First-principles data

Crystal & Symmetry & Case & Theory & Work function φ [eV] \\
\hline
Sc3PN & #63 & (100) surface, top layer Sc3PN, then Sc3PN & r2SCAN & 3.0 \\
Ba5LaS6 & #12 & (131) surface, top layer S, then Ba5LaS4 & r2SCAN+rVV10 & 1.7 \\
Zr6CoAl2 & P-62m & (11-20) surface, ending in 2 Zr over CoAl2 & r2SCAN & 3.5 \\
Hg2CdTe3 & #9 & (001) surface, top layer Hg2Cd, then 3 Te & r2SCAN+rVV10 & 5.4 \\
La4MgCo & #216 & (110) surface, top layer 2 La (out of 5 La), then Co, 3 La (out of 5 La) and Mg & r2SCAN & 2.5 \\
Nb2CrB2 & #127 & (110) surface, top layer half a plane of Nb, then 2 Cr & r2SCAN & 4.2 \\
Ca2LaAg2Al7 & R-3m & (0001) surface, ending in half a plane of Al over Ca & r2SCAN & 2.9 \\
cubic Laves phase lanthanum dialuminide & - & (111) surface, top layer half a plane of Al, then La & r2SCAN & 2.7 \\
La6Ge2Te3Se & #12 & (001) surface, top layer half a plane of Se, then La & r2SCAN+rVV10 & 3.3 \\
Cu6Ge & R-3m & (0001) surface, ending in Ge over Cu & r2SCAN & 4.9 \\
Sc5TaC4 & C2/m & (001) surface, ending in half a plane of Sc over Sc and C & r2SCAN & 3.4 \\
C15 HfZn2 & #227 & (110) surface, top layer HfZn, then Zn & r2SCAN & 4.0 \\
Sc6In2O & #225 & (110) surface, top layer half a plane of Sc, then Sc2In2O & r2SCAN & 3.4 \\
Mo2CoB2 & #71 & (001) surface, top layer half a plane of Mo, then CoB2 & r2SCAN & 3.7 \\
MnGe (manganese monogermanide) & #198 & (111) surface, top layer half a plane of Ge, then Mn & r2SCAN & 4.3 \\
ZrVAl & Imma & (011) surface, ending in half a plane of Zr over V2Al & r2SCAN & 3.5 \\
beta-PtO2 & Pnnm & (010) surface, ending in O over Pt & r2SCAN & 6.9 \\
Mg6In5Sn & #71 & (011) surface, top layer In, then Mg, In, Mg, In, Mg, In, Mg and In & r2SCAN & 4.0 \\
YRu3B2 & P6/mmm & (10-10) surface, ending in B over 2 Ru & r2SCAN & 5.2 \\
Ti6Pt7Al16 & #225 & (100) surface, top layer half a plane of Pt, then Ti & r2SCAN & 4.6 \\
cubic Laves phase ZrMo2 & - & (100) surface, top layer half a plane of Mo, then Zr & r2SCAN & 3.8 \\
Nb2Zn3Al & #166 & (01-12) surface, top layer half a plane of Zn, then Nb & r2SCAN & 4.2 \\
TiP-type zirconium monophosphide & - & (10-10) surface, top layer P (out of Zr2P), then 2 Zr (out of Zr2P) and 2 P & r2SCAN & 4.0 \\
Mg2Pt & #140 & (110) surface, top layer Mg, then 2 Pt & r2SCAN & 3.9 \\
La4GeBiTe2 & P2/m & (10-1) surface, ending in La over BiTe & r2SCAN+rVV10 & 3.2 \\
Hf3NbAl8 & #160 & (01-12) surface, top layer 6 Al, then 2 Hf & r2SCAN & 4.1 \\
MoRu6Al5 & Immm & (011) surface, ending in half a plane of Ru over Al, Ru, Al, Ru, Al, Ru and Mo & r2SCAN & 4.3 \\
MgTi3V5O16 & #1 & (010) surface, top layer half a plane of O, then O & r2SCAN & 4.6 \\
DyCuGe & P63mc & (10-12) surface, ending in Ge over Cu and 2 Dy & r2SCAN & 4.0 \\
K2SnBi & #57 & (100) surface, top layer Sn, then K & r2SCAN+rVV10 & 2.5 \\
WRu3 & #187 & (10-11) surface, top layer Ru, then Ru and Ru & r2SCAN & 4.8 \\
ZrI3 & P63/mcm & (21-30) surface, ending in 0.5 I (out of ZrI) over half a plane of I, half a plane of I, ZrI0.5 (out of ZrI) and I & r2SCAN+rVV10 & 4.0 \\